indium gallium oxide (amorphous, 3 In per 1 Ga), O atom (neighbours In at 2.01 Å (which has 4 O), In at 2.08 Å (6 O), In at 2.11 Å (5 O)), defect-free, quenched sample 2, 1 eV broadening, energy scale calibrated to ZnO's measured peak
functional: LAK with a full core hole on r2SCAN geometries
remark: such values missed their lab check; a learned potential made the glass
peak energy of the O K-edge absorption (5th of 5 peaks): 545.8 eV

amorphous In-Ga-Zn-O (In:Ga:Zn = 5:1:6), O atom (neighbours Zn at 1.98 Å (which has 4 O), In at 2.07 Å (4 O), Zn at 2.09 Å (4 O), Zn at 2.13 Å (4 O); 2.54 Å from the defect) at an O vacancy (charge +2; the missing O was bonded to 2 In and 2 Zn; nearest metals In at 2.5 Å, Zn at 2.6 Å, Zn at 2.6 Å, Zn at 2.6 Å and In at 2.7 Å), 1 eV broadening, energy scale calibrated to ZnO's measured peak
functional: r2SCAN with a full core hole
remark: such values missed their lab check; a learned potential made the glass
peak energy of the O K-edge absorption (5th of 5 peaks): 544.7 eV

amorphous In-Ga-Zn-O (In:Ga:Zn = 1:1:4), O atom (neighbours Zn at 1.90 Å (which has 3 O), Ga at 1.93 Å (5 O), In at 2.16 Å (4 O); 2.15 Å from the defect) at an O vacancy (charge +2; the missing O was bonded to 1 In and 3 Zn; nearest metals In at 1.6 Å, Zn at 2.5 Å, Zn at 2.5 Å, Zn at 2.7 Å and Ga at 3.0 Å), 1 eV broadening, energy scale calibrated to ZnO's measured peak
functional: r2SCAN with a full core hole
remark: such values missed their lab check; a learned potential made the glass
peak energy of the O K-edge absorption (5th of 5 peaks): 544.1 eV

a-InGaZnO4 obtained at a quenching rate of 270 K ps⁻¹, O atom (neighbours Ga at 1.86 Å (which has 4 O), In at 2.15 Å (6 O), In at 2.35 Å (6 O), In at 2.45 Å (6 O)), defect-free, quenched sample 1, 1 eV broadening, energy scale calibrated to ZnO's measured peak
functional: LAK with a full core hole on r2SCAN geometries
remark: such values missed their lab check; a learned potential made the glass
peak energy of the O K-edge absorption (5th of 5 peaks): 546.7 eV

amorphous In-Ga-Zn-O (In:Ga:Zn = 2:1:1), O atom (neighbours In at 2.02 Å (which has 5 O), In at 2.14 Å (6 O), In at 2.14 Å (6 O)), defect-free, quenched sample 2, 1 eV broadening, energy scale calibrated to ZnO's measured peak
functional: r2SCAN with half a core hole
remark: such values missed their lab check; a learned potential made the glass
peak energy of the O K-edge absorption (5th of 5 peaks): 544.8 eV

amorphous In-Ga-Zn-O (In:Ga:Zn = 4:1:1), O atom (neighbours Zn at 1.98 Å (which has 5 O), In at 2.13 Å (4 O), In at 2.16 Å (6 O), In at 2.22 Å (6 O); 2.96 Å from the defect) at an O vacancy (charge 0; the missing O was bonded to 2 In, 1 Ga and 1 Zn; nearest metals Ga at 1.3 Å, In at 2.0 Å, In at 2.4 Å, Zn at 2.5 Å and In at 3.5 Å), 1 eV broadening, energy scale calibrated to ZnO's measured peak
functional: LAK with a full core hole on r2SCAN geometries
remark: such values missed their lab check; a learned potential made the glass
peak energy of the O K-edge absorption (5th of 5 peaks): 543.4 eV